DD-PBE0 on HSE06 geometries predicts that Hf-site In neighboring O-site N in monoclinic HfO₂ (charge -1, spin 1/2, on the O site with 3 Hf at a mean 2.08 Å, about C1 symmetry, nucleus: O with 3 Hf at 2.04 to 2.15 Å, 2.77 Å from the atom with the most spin) (remark: this charge is never the stable one) has a ¹⁷O isotropic hyperfine coupling constant of -12.7 MHz, an axial component of the ¹⁷O hyperfine tensor, (A∥ − A_iso)/2 of -5.74 MHz, a ¹⁷O nuclear quadrupole coupling e²Qq/h of 0.95 MHz and a net spin within the atom's Voronoi cell of 0.034 electrons.